monoclinic Rb<sub>2</sub>PdCdHgCl<sub>8</sub> (Cm) was studied in WC, where its ΔH<sub>f</sub> equals -1.26 eV per atom.